Computed values

r²SCAN with semicore states gives an O atom (bonded to 3 In and 1 Zn at 1.95 to 2.32 Å) in amorphous In-Ga-Zn-O (In:Ga:Zn = 3:1:1) (defect-free, quenched sample 5) (remark: such values missed their lab check; a learned potential made the glass) a C_Q (e²qQ/h) of ¹⁷O of 2.77 MHz.
LAK on r²SCAN geometries gives an O atom (bonded to 3 Ga at 1.82 to 1.89 Å) in glassy Ga2O3 (defect-free, quenched sample 8) (remark: such values missed their lab check; a learned potential made the glass) a C_Q (e²qQ/h) of ¹⁷O of 4.56 MHz.
HSE06 on r²SCAN geometries predicts that an O atom (bonded to 1 In and 3 Zn; 3.97 Å from the defect) at interstitial H (charge -1; as a hydroxyl; nearest metals Zn at 2.4 Å, Zn at 2.4 Å, In at 2.6 Å, Zn at 2.7 Å and In at 2.9 Å) in amorphous indium zinc oxide with an atomic In:Zn ratio of 1:5 (remark: such values missed their lab check; a learned potential made the glass; it may ionize in a larger cell; metals trap two of the electrons, and in HSE06 such forms are almost never as stable as charge +1) has a C_Q (e²qQ/h) of ¹⁷O of 2.42 MHz.
r2SCAN gives an O atom (bonded to 2 In and 2 Ga; to 1 In and 2 Ga without the defect; 3.43 Å from the defect) at interstitial H (charge -1; as H on metal; nearest metals Ga at 1.6 Å, In at 2.1 Å, Ga at 2.8 Å, Ga at 2.8 Å and Ga at 2.8 Å) in amorphous In-Ga oxide (In:Ga = 1:2) (remark: such values missed their lab check; a learned potential made the glass; usually not the lowest form at this charge) a C_Q (e²qQ/h) of ¹⁷O of 4.30 MHz and an electric-field-gradient (EFG) asymmetry η of 0.66.
HSE06 on r²SCAN geometries gives an O atom (bonded to 3 In and 1 Zn; 3.96 Å from the defect) at interstitial H (charge -1; as H on metal; nearest metals In at 1.9 Å, In at 1.9 Å, In at 2.5 Å, In at 3.1 Å and In at 3.4 Å) in amorphous indium zinc oxide with an atomic In:Zn ratio of 2:1 (remark: such values missed their lab check; a learned potential made the glass; the structure isn't a minimum in HSE06; usually not the lowest form at this charge; includes a lasting rearrangement of the glass; the sign means little, as η is near 1) a C_Q (e²qQ/h) of ¹⁷O of -1.67 MHz.
LAK on r²SCAN geometries gives an O atom (bonded to 2 In and 1 Zn at 1.89 to 2.20 Å) in amorphous In-Ga-Zn-O (In:Ga:Zn = 2:3:1) (defect-free, quenched sample 3) (remark: such values missed their lab check; a learned potential made the glass) a C_Q (e²qQ/h) of ¹⁷O of 6.40 MHz.
r²SCAN with semicore states predicts that an O atom (bonded to 4 In at 2.13 to 2.31 Å) in amorphous indium gallium oxide with an atomic In:Ga ratio of 3:1 (defect-free, quenched sample 5) (remark: such values missed their lab check; a learned potential made the glass) has a C_Q (e²qQ/h) of ¹⁷O of 2.03 MHz.
LAK on r²SCAN geometries predicts that an O atom (bonded to 3 In and 1 Ga; 2.73 Å from the defect) at an O vacancy holding two H (charge 0; as two H on metals; the missing O was bonded to 2 In and 1 Ga; nearest metals Ga at 2.0 Å, In at 2.0 Å, In at 2.2 Å, Ga at 3.2 Å and Ga at 3.4 Å) in amorphous In-Ga-Zn-O (In:Ga:Zn = 3:2:1) (remark: such values missed their lab check; a learned potential made the glass) has a C_Q (e²qQ/h) of ¹⁷O of 2.55 MHz.
r2SCAN predicts that an O atom (bonded to 3 In and 1 Zn; 3.15 Å from the defect) at an O vacancy (charge +2; the missing O was bonded to 1 In and 2 Zn; nearest metals Zn at 2.0 Å, Zn at 2.1 Å, In at 2.3 Å, Zn at 3.2 Å and In at 3.6 Å) in amorphous indium zinc oxide with an atomic In:Zn ratio of 5:1 (remark: such values missed their lab check; a learned potential made the glass) has a C_Q (e²qQ/h) of ¹⁷O of 5.17 MHz and an electric-field-gradient (EFG) asymmetry η of 0.53.
r2SCAN gives an O atom (bonded to 1 In and 3 Zn; 2.75 Å from the defect) at an O vacancy (charge +2; the missing O was bonded to 2 In and 2 Zn; nearest metals In at 2.2 Å, Zn at 2.2 Å, In at 2.3 Å, Zn at 2.8 Å and Zn at 3.4 Å) in amorphous indium zinc oxide with an atomic In:Zn ratio of 1:2 (remark: such values missed their lab check; a learned potential made the glass; the sign means little, as η is near 1) a C_Q (e²qQ/h) of ¹⁷O of -2.16 MHz and an electric-field-gradient (EFG) asymmetry η of 0.94.
r2SCAN gives an O atom (bonded to 2 In and 1 Ga; 3.34 Å from the defect) at an O vacancy (charge +2; the missing O was bonded to 2 In and 1 Ga; nearest metals In at 2.2 Å, In at 2.2 Å, Ga at 2.9 Å, In at 3.1 Å and Ga at 3.2 Å) in amorphous indium gallium oxide with an atomic In:Ga ratio of 2:1 (remark: such values missed their lab check; a learned potential made the glass) a C_Q (e²qQ/h) of ¹⁷O of 3.26 MHz and an electric-field-gradient (EFG) asymmetry η of 0.31.
r2SCAN gives an O atom (bonded to 1 In, 1 Ga and 1 Zn; 2.86 Å from the defect) at an O vacancy with one H 3.6 Å away (charge -1; as H on metal; the missing O was bonded to 4 Zn; the metals nearest to the vacant site are Zn at 1.6 Å, In at 1.6 Å, Zn at 1.9 Å, Zn at 3.3 Å and Zn at 3.5 Å) in amorphous In-Ga-Zn-O (In:Ga:Zn = 1:3:6) (remark: such values missed their lab check; a learned potential made the glass; metals trap two of the electrons, and in HSE06 such forms are almost never as stable as charge +1) a C_Q (e²qQ/h) of ¹⁷O of 4.72 MHz and an electric-field-gradient (EFG) asymmetry η of 0.48.
HSE06 on r²SCAN geometries predicts that an O atom (neighbours Ga at 1.85 Å (which has 4 O), Zn at 2.06 Å (4 O), Zn at 2.13 Å (4 O), In at 2.17 Å (6 O); 2.68 Å from the defect) at an O vacancy with one H 2.2 Å away (charge -1; as H on metal; the missing O was bonded to 1 Ga and 2 Zn; the metals nearest to the vacant site are In at 1.6 Å, In at 1.8 Å, Ga at 2.5 Å, Zn at 2.6 Å and Zn at 3.2 Å) in amorphous In-Ga-Zn oxide (In:Ga:Zn = 2:1:3) (remark: such values missed their lab check; a learned potential made the glass; the structure isn't a minimum in HSE06; metals trap two of the electrons, and in HSE06 such forms are almost never as stable as charge +1; includes a lasting rearrangement of the glass) has a C_Q (e²qQ/h) of ¹⁷O of 2.67 MHz and an electric-field-gradient (EFG) asymmetry η of 0.78.
HSE06 on r²SCAN geometries predicts that an O atom (bonded to 4 In; 2.69 Å from the defect) at an O vacancy (charge +2; the missing O was bonded to 3 In; nearest metals In at 2.2 Å, In at 2.3 Å, In at 2.4 Å, In at 3.1 Å and In at 3.2 Å) in glassy In2O3 (remark: such values missed their lab check; a learned potential made the glass) has a C_Q (e²qQ/h) of ¹⁷O of -2.27 MHz.
r2SCAN predicts that an O atom (bonded to 1 In, 1 Ga and 1 Zn; 3.51 Å from the defect) at an O vacancy (charge +2; the missing O was bonded to 1 In, 1 Ga and 2 Zn; nearest metals Ga at 2.0 Å, Zn at 2.1 Å, Zn at 2.5 Å, In at 2.7 Å and Ga at 3.5 Å) in amorphous In-Ga-Zn-O (In:Ga:Zn = 1:3:2) (remark: such values missed their lab check; a learned potential made the glass; includes a lasting rearrangement of the glass) has a C_Q (e²qQ/h) of ¹⁷O of 4.07 MHz and an electric-field-gradient (EFG) asymmetry η of 0.74.
HSE06 on r²SCAN geometries predicts that an O atom (bonded to 2 Ga and 1 Zn; 3.43 Å from the defect) at an O vacancy with one H 2.4 Å away (charge -1; as H on metal; the missing O was bonded to 2 Ga and 1 Zn; the metals nearest to the vacant site are Ga at 1.5 Å, Zn at 1.7 Å, Ga at 2.1 Å, Ga at 2.6 Å and Ga at 2.9 Å) in amorphous Ga-Zn oxide (Ga:Zn = 5:1) (remark: such values missed their lab check; a learned potential made the glass; metals trap two of the electrons) has a C_Q (e²qQ/h) of ¹⁷O of -5.44 MHz.